First-principles data

Q: What does r2SCAN+rVV10 give for TlCaCdBr₅ (C2/c)?
A: The nearest neighbours (Cd–Br) is 2.60 Å, the nearest neighbours (Ca–Br) is 2.79 Å and the nearest neighbours (Tl–Br) is 3.20 Å.

Q: What does r2SCAN+U give for Ca5Y3Mn3Ti5O24 (P1)?
A: The nearest neighbours (Ti–O) is 1.87 Å, the nearest neighbours (Mn–O) is 1.88 Å, the nearest neighbours (Y–O) is 2.26 Å and the nearest neighbours (Ca–O) is 2.29 Å.

Task: estimate the r2SCAN meta-GGA result for La₂RhPtP₂ (P-6m2).
Answer: nearest neighbours (Pt–P) 2.41 Å, nearest neighbours (Rh–P) 2.41 Å and nearest neighbours (La–Rh) 3.15 Å

Task: estimate the r2SCAN meta-GGA result for MgTa₂Co₂ (P4/mbm).
Answer: nearest neighbours (Ta–Co) 2.55 Å and nearest neighbours (Mg–Co) 2.78 Å

Task: estimate the r2SCAN meta-GGA result for MgMn₂RuC (P4/mmm).
Answer: nearest neighbours (Ru–C) 2.01 Å, nearest neighbours (Mn–C) 2.02 Å and nearest neighbours (Mg–Mn) 2.85 Å

Task: estimate the r2SCAN meta-GGA result for ZnGaCr₄S₈ (F-43m).
Answer: nearest neighbours (Ga–S) 2.32 Å, nearest neighbours (Zn–S) 2.33 Å and nearest neighbours (Cr–S) 2.40 Å

Q: What does r2SCAN meta-GGA give for Rb₂CaCd₂O₄ (C2/m)?
A: The nearest neighbours (Cd–O) is 2.08 Å, the nearest neighbours (Ca–O) is 2.44 Å and the nearest neighbours (Rb–O) is 2.76 Å.

Q: What does r2SCAN meta-GGA give for NaLi2(CO3)2 (P-1)?
A: The nearest neighbours (C–O) is 1.27 Å, the nearest neighbours (Li–O) is 1.91 Å and the nearest neighbours (Na–O) is 2.36 Å.